Formula, Space group, Theory, net magnetic moment μ [μ_B/atom], experiment
ScNiAl2, Cmcm, PBEsol, 0.00, -
TlGaSe3, P2_1/c, r²SCAN+rVV10, 0.00, -
Zn3Al2Te6, C2, r2SCAN, 0.00, -
Hg3BeSe4, I-42m, HSE06, 0.00, -
alumotantite (AlTaO4), -, r²SCAN+rVV10, 0.00, -
Fe3O4, Cmcm, r²SCAN+U, 0.00, "Fe3O4 (spinel, Fd-3m): saturation moment per atom 0.6 μB"
LiSnI3, Cmc2_1, HSE06, 0.00, -
Zn3SeS2, Fdd2, r²SCAN+rVV10, 0.00, -
La6WO12, R-3, r²SCANh, 0.00, -
V6SiAs, Pm-3, r2SCAN, 0.00, -
FeCo6Ga5, Cmmm, r2SCAN, 0.00, -
Pb3TiO5, P2_1, HSEsol, 0.00, -